Si (silicon), substitutional Ir dopant, in the q = +1 charge state
functional: r2SCAN + T-matrix
remark: not checked against measurements
lowest resonant phonon-scattering frequency (sharp or broad, from the scattering phase shifts): 2.4 THz